Compound & Space group & Case & Functional & Ionization potential [eV] \\
\hline
tetragonal ordered Mg0.75Zn0.25O(100) surface & I4/mmm & thickness t = 10.7 Å & DFT-LDA & 5.00 \\
CdI2-type hafnium diselenide & - & sheet, 1 layer thick & DFT-LDA & 5.58 \\